## rhombohedral CsNaTlBi (space group R3m)
DFT-r2SCAN results
lattice parameter along the a axis: 5.312 Å
lattice constant c: 20.70 Å

## tetragonal NiAgCu2 (space group P4/mmm), iron replacing nickel, 1 in 8
DFT-r2SCAN results
lattice parameter along the a axis: 2.706 Å
lattice constant c: 6.945 Å
average distance from the dopant site to its 12 nearest neighbors: 2.550 Å
relative change in volume per atom: 0.738 %